Q: What does RPBE ΔSCF on r2SCAN+rVV10 geometries give for a C atom (bonded to H, 2 C and Ru; one of 4 alike) of intact adsorbed Ru(EtCp)2 on bare W(110) slab (θ = 0.88 nm⁻²) (remark: not checked against measurements; partly dissociated, with a bond stretched by over 18%; a charge-transfer final state, so the main line may lie higher)?
A: The core-level C 1s binding-energy shift (relative to C bonded to H, 2 C and Ru in gaseous Ru(EtCp)2, a mean over 4 such atoms, after adding the adsorbate-free surface's work function) is -0.48 eV.

Q: What does rev-vdW-DF2 give for the band of the antisymmetric Zn-O stretch of O bonded to Mo and three Zn (the lower in wavenumber of 2 such; one mode per cell) at the reacting site after the step MoO2Cl2 → MoO2Cl* + Cl* on bare wz-ZnO(10-10) (cell area 1.3 nm²) (remark: such values missed their lab check in r2SCAN+rVV10; the product may have lower forms; less sure, as it couples to atoms that were held)?
A: The harmonic wavenumber is 417 cm-1.

Q: What does LAK on r2SCAN geometries give for an O atom (bonded to 3 In; 3.81 Å from the defect) at interstitial H (charge +1; as a hydroxyl; nearest metals Zn at 2.4 Å, Ga at 2.5 Å, Zn at 2.5 Å, In at 2.9 Å and In at 3.1 Å) in amorphous In-Ga-Zn-O (In:Ga:Zn = 3:2:1) (remark: such values missed their lab check; a learned potential made the glass)?
A: The NQCC C_Q for ¹⁷O is 4.33 MHz.

Task: estimate the PBE0-D3(BJ)/SMD//B3LYP-D4 result for the aqueous oxidation of the Si-Si bond of SiF3-SiF3 (a cluster model of silicon) by HO2⁻ (3 further explicit waters, etchant at 1 mol/L, an alternative to the lowest path found, multistep oxidation) (remark: this method missed its lab check).
Answer: effective activation Gibbs energy at 25 °C (maximum rise above the lowest preceding minimum, reactants included) 28.8 kJ/mol

Q: What does r2SCAN+rVV10 give for P at an interstitial site in Al$_{2}$SbAs (P-4m2, #115) (alloy with an ordered atomic arrangement) (remark: the spin is unsure; a lower state may be missing)?
A: The number of unpaired electrons in the +1 charge state is 0.0, the number of unpaired electrons in the 0 charge state is 1, the number of unpaired electrons in the -1 charge state is 0.0 and the μ_P in the PAW sphere at defect charge state q = 0 is 0.14 Bohr magnetons.

Q: What does binary-encounter-Bethe (BEB) theory on G0W0 levels//ωB97X-D3(BJ) give for gaseous AlEtCl2 (name: dichloro(ethyl)aluminium) (remark: this method missed its lab check)?
A: The peak electron-impact TICS is 15.5 Å².

Q: What does HSE06 give for nitrogen on the oxygen site with added fluorine near the interface of a-SiO$_{2}$ on a-InGaZnO$_{4}$ (1.3 Å into the a-InGaZnO$_{4}$ from interface 1) (remark: one site in one model; its depth differs with its charge; this method missed its lab check)?
A: The Fermi contact coupling of 14N at the atom carrying the most spin, charge state +1 is 27.4 MHz.

Q: What does BEEF-vdW on rev-vdW-DF2 geometries give for an ordered monolayer of the thiol C8H18S (R-SH → RS* + ½ H2, R = octyl) on adsorbate-free Ni(111) surface (molecules packed at 4.81 per nm², 1 to a cell) (remark: not checked against measurements; uncertain by about 0.2 μB)?
A: The coating-induced spin moment change of the ferromagnetic slab is -0.4 μB per molecule.

Task: estimate the optB88-vdW//rev-vdW-DF2 result for Si2H6 adsorbed on Si-terminated PtSi(011) (axes b < a < c) precovered with 4.4 PF3 per nm² (surface cell area 1.58 nm²) (remark: the same calculation in rev-vdW-DF2 missed its lab check on clean surfaces; the layer rearranges into a lower form than its reference; the search may have missed a lower arrangement of the layer).
Answer: energy of adsorption (negative = exothermic) -0.37 eV and E$_{ads}$ − E$_{ads}$(clean surface), positive if weaker 0.07 eV

Q: What does optB88-vdW//rev-vdW-DF2 give for the reaction Ru(Me-amd)2(CO)2* → Ru(CH3NC(CH3)NCH2)(Me-amd)(CO)2* + H* on Al-terminated RuAl(100) precovered with 22.3 Ru per nm² (1.61 nm² cell, Me-amd: N,N'-dimethylacetamidinate) (remark: the same calculation in rev-vdW-DF2 missed its lab check on clean surfaces' barriers; the search may have missed a lower arrangement of the layer; it binds differently on the clean surface)?
A: The transition-state destabilisation relative to the clean surface, both energies referenced to the gas (positive = less stable) is -5.28 eV.

Q: What does PBEsol give for the band of the O-H stretch of OH bonded to three La (one mode per cell) at the reacting site after the step O-H* + O-HfCl3* → (O)2HfCl2* + HCl (earlier: HfCl4 binds at O-H and loses Cl as HCl) on (0001)-oriented hexagonal La$_{2}$O$_{3}$ with a hydroxylated surface (OH coverage: 10.0 nm⁻²) (cell area 1.2 nm²) (remark: one of several forms of this termination; the product may have lower forms)?
A: The average bond length for the stretching mode is 0.972 Å.

Q: What does RPBE//rev-vdW-DF2 give for the reaction TaHCp2(NH)* → TaHCp2* + NH* on N-terminated ε-TaN(10-11)?
A: The forward activation barrier from the adsorbed reactant is 0.63 eV.

Q: What does optB86b-vdW on r2SCAN geometries give for Os diffusion via vacancies in Mo$_{2}$C (Pbcn, #60) (replacing molybdenum, paired with a molybdenum vacancy, with a < c < b) (remark: not checked against measurements)?
A: The binding energy of the solute–vacancy pair (positive values mean binding) is 0.33 eV.

Task: estimate the RPBE result for P at an interstitial site in Co (P6$_{3}$/mmc, #194) (FM state, most stable position, P 8-fold coordinated to Co, P chemical potential from P2(g)) (remark: not checked against measurements).
Answer: heat of solution without zero-point correction 1.16 eV and ZPE-corrected solution energy 1.21 eV

Q: What does r2SCAN on r2SCAN+rVV10 geometries give for the reaction Si-O + HBr → Si-Br + H-O of one molecule with one Si-O bond in amorphous MgSiO3 (mean over 3 typical bonds) (remark: the same calculation in r2SCAN+rVV10 missed its lab check on reaction energies; a learned potential made the glass; the search is unsure in glasses with a metal; many such bonds gave no path; at some sites the attacked bond doesn't fully break; at some sites it includes a lasting rearrangement of the glass)?
A: The ΔE$_{rxn}$ (vs. free molecule + empty glass, negative = favourable) is 1.76 eV.

Q: What does HSE06 on r2SCAN geometries give for an O atom (bonded to 3 In and 1 Zn; to 4 In without the defect; 3.84 Å from the defect) at two interstitial H from a split H2 (charge 0; as one H on metal and a hydroxyl; the metals nearest to either H are Zn at 1.6 Å, Zn at 1.9 Å, Ga at 2.3 Å, Zn at 2.5 Å and In at 2.7 Å) in amorphous In-Ga-Zn oxide (In:Ga:Zn = 3:1:2) (remark: such values missed their lab check; a learned potential made the glass; includes a lasting rearrangement of the glass)?
A: The NQCC C_Q for ¹⁷O is 2.59 MHz.

Q: What does r2SCAN give for a Si–Sc defect pair (Si$_{Hf}$–Sc$_{Hf}$) in ferroelectric orthorhombic HfO$_{2}$ (ground-state structure at each charge state q) (remark: the pair may not be bound; not checked against measurements)?
A: The (3-/2-) defect level above the top of the valence band is 4.57 eV, the ∂(ε(-2/-3) − E$_{VBM}$)/∂P is 36 meV/GPa and the pressure coefficient of the depth of the (-2/-3) charge transition level below the conduction band edge is -24 meV/GPa.

Task: estimate the rev-vdW-DF2//r2SCAN+rVV10 result for the reaction O-H* + TiCp(NMe2)3 → O-Ti(C5H5)(NMe2)2* + HNMe2 (first ligand exchange) on α-cristobalite SiO$_{2}$(101) at a hydroxyl coverage of 4.9 nm⁻² (one OH per silanol Si) (1.63 nm² supercell) (remark: r2SCAN+rVV10 missed its lab check on barriers; a barrierless path may exist; a higher saddle may lie on the way; includes a rearrangement after desorption; the saddle covers only a later part of the step).
Answer: effective barrier with desorption included (largest climb from any state to a later one along the reaction path) 0.26 eV

Task: estimate the HISS result for an O monovacancy near the interface of Al$_{2}$O$_{3}$-capped, In-terminated InAs(001) (3.2 Å into the amorphous Al2O3 from interface 2, the lower cation-terminated (001) face of InAs against Al2O3, at a site bonded to 3 Al) (remark: one site in one model; includes a wider rearrangement of the stack; a nearby site is lower; a lower state of another sort isn't counted; a lower structure may be missing; the same calculation in HSE06 missed its lab check).
Answer: effective correlation energy U_eff at charge state +1 -2.76 eV

Q: What does HSE06 on r2SCAN geometries give for anatase TiO2 (I41/amd) with Cl on 3.12% of the O sites (1.8×10²¹ cm⁻³) (periodic array of neutral dopants, at the undoped r2SCAN lattice, site symmetry m, no spin-orbit coupling) (remark: this method missed its lab check)?
A: The optical effective mass of electrons m*$_{opt}$ is 1.09 mₑ and the unscreened free-carrier plasma energy is 1.52 eV.

Task: estimate the DD-PBE0 + transition-state theory with r2SCAN prefactors result for interstitial hydrogen in amorphous indium gallium zinc oxide (In:Ga:Zn = 2:2:1) (S3 (168-atom structural model)) (remark: a learned potential made the glass; the activation energy is too high, to judge by measurements).
Answer: log10 of the effective defect diffusivity in cm²/s at 100 °C, Fermi level at the conduction band minimum, including trapping at charge -1 -18.4 and log10 of the effective defect diffusivity in cm²/s at 200 °C, Fermi level at the conduction band minimum, including trapping at charge -1 -14.9

Q: What does r2SCAN give for a nitrogen dangling bond with two Ga neighbours and one Al neighbour plus an added H atom, near the interface of Si$_{3}$N$_{4}$ grown on the polar faces of Al$_{0.25}$Ga$_{0.75}$N (1.1 Å inside Al$_{0.25}$Ga$_{0.75}$N from interface 2, Si$_{3}$N$_{4}$/Al$_{0.25}$Ga$_{0.75}$N on the (000-1) N face) (remark: one site in one model; shallow levels aren't counted; a lower structure may be missing)?
A: The charge state stable throughout the band gap of Al$_{0.25}$Ga$_{0.75}$N is 0.00 e.

Q: What does r2SCAN+rVV10//rev-vdW-DF2 give for Ir(acac)3 adsorbed on Ir(211) precovered with 5.5 CH3 per nm² (1.82 nm² cell, acac: acetylacetonate) (remark: the same calculation in rev-vdW-DF2 missed its lab check on clean surfaces)?
A: The energy of adsorption (negative = exothermic) is -1.67 eV and the E$_{ads}$ − E$_{ads}$(clean surface), positive if weaker is 2.32 eV.

Q: What does DD-r2SCAN give for a vacancy–Si defect pair (V$_{Ga}$–Si$_{As}$) in GaAs (ground-state structure at each charge state q)?
A: The minimum eigenvalue of the elastic dipole tensor P(q = -2), electron chemical potential at the VBM (positive for a defect that expands the host) is -13.8 eV, the middle eigenvalue of the elastic dipole tensor, charge state -2, E$_{F}$ at the valence band maximum (positive for lattice expansion) is -2.4 eV and the largest principal value of the elastic dipole tensor in charge state -2 with the Fermi level at the VBM (positive for lattice expansion) is -2.4 eV.